Simulation summary

## CoAu2Sn2 [P3m1]
DFT-HSE06 results
lowest optical phonon at the zone centre (negative if imaginary): 61.94 cm⁻¹

## Pt-Au-In compound PtAuIn3 [#10]
MACE-MPA-0 (machine-learned potential) results
lowest optical phonon at the zone centre (negative if imaginary): 40.57 cm⁻¹

## Fe-Co-Zn compound FeCo2Zn3 [#65]
PET-OMat-S (machine-learned potential) results
lowest optical phonon at the zone centre (negative if imaginary): 132.5 cm⁻¹

## Mo-Mn-Ru-Zn compound MoMnRuZn [#216]
MACE-MPA-0 (machine-learned potential) results
lowest optical phonon at the zone centre (negative if imaginary): 143.9 cm⁻¹

## LaSb [P4/mmm], on the lattice of PuSb
PET-OMat-S (machine-learned potential) results
lowest optical phonon at the zone centre (negative if imaginary): 107.5 cm⁻¹

## TiWCo5IrAl4 [#47]
MACE-MPA-0 (machine-learned potential) results
lowest optical phonon at the zone centre (negative if imaginary): -49.88 cm⁻¹

## gold cadmium mercury bromide Au4CdHgBr8 [#38]
DFT-PBEsol results
remark: doubtful: it relaxed to a cell whose proportions differ from the given one's by over 8%
lowest optical phonon at the zone centre (negative if imaginary): -38.64 cm⁻¹
mean electronic relative permittivity: 5.127
onset of strong absorption (10 per μm): 2.957 eV
reflectance at 589 nm: 20.51 %
refractive index at 589 nm: 2.650
extinction coefficient at 589 nm: 0.109

## W-Ni compound WNi8 [#139]
MEAM (force field) results
lowest optical phonon at the zone centre (negative if imaginary): 159.8 cm⁻¹

## nickel platinum silicide Ni5PtSi3 [#38]
MACE-MPA-0 (machine-learned potential) results
lowest optical phonon at the zone centre (negative if imaginary): 81.88 cm⁻¹

## Tl4CdHgSi2Se8 [#111]
DFT-PBEsol results
lowest optical phonon at the zone centre (negative if imaginary): 12.83 cm⁻¹
onset of strong absorption (10 per μm): 1.885 eV
reflectance at 589 nm: 37.88 %
refractive index at 589 nm: 3.966
refractive index at 193 nm: 1.685
extinction coefficient at 193 nm: 2.074

## Sc3ZrRu4 [C2/m]
MACE-MPA-0 (machine-learned potential) results
lowest optical phonon at the zone centre (negative if imaginary): 87.26 cm⁻¹

## ordered Hg0.5Zn0.5Se [#186]
DFT-PBEsol results
lowest optical phonon at the zone centre (negative if imaginary): 22.21 cm⁻¹